With DFT (PBE), we obtain for 4H-SiC (started as P63mc (form 1)) a relative total energy (P3m1 phase taken as zero) of -0.14 meV per atom.